Calculated properties

r²SCAN predicts that the (110) facet of tetragonal Pt-Ga compound Pt8Ga in I4/mmm (11.7 Å thick layer) has a near-Fermi-level density of states (DOS, window half-width ≈ 0.2 eV) of 0.988 states/eV per atom.
HSE06 predicts that the (010) surface of MgZn2Te3 in Cc (6.6 Å film) has an E_vac − E_CBM of 3.14 eV.
HSE06 gives the (10-11) facet of trigonal barium zinc antimonide BaZn2Sb2 in P-3m1 (10.5 Å thick layer) an E_vac − E_CBM of 3.11 eV.
N12 gives tetragonal cesium thallium chloride Cs4TlCl5 in I4 a mean clamped-ion dielectric constant of 2.516, a polarization-averaged long-wavelength refractive index of 1.586 and an extraordinary minus ordinary refractive index of -0.005.
r²SCAN gives a 2D slab of monoclinic zirconium titanium sulfide Zr2TiS6 in C2/m (1 layer thick) a calculated electronic band gap of 0.94 eV.
r²SCAN gives chalcopyrite CuInS2 in I-42d a second-order elastic constant C44 of 39.76 GPa, a Poisson's ratio (Voigt–Reuss–Hill average) of 0.335, a polycrystalline longitudinal elastic wave velocity vl of 4.813 km s⁻¹, a transverse acoustic velocity vT in polycrystalline form of 2.396 km s⁻¹ and a θD^el of 289.1 K. As measured, it has a Debye temperature of 273 K (roquesite, extrapolated to 0 K).
LAK gives V5B2C in I4/mcm a near-Fermi-level density of states (DOS, window half-width ≈ 0.4 eV) of 0.427 states/eV per atom.
vdW-DF-C09 gives the (110) facet of tetragonal manganese aluminum silicide MnAlSi in I4mm (10.6 Å thick layer) a vacuum work function of 4.40 eV.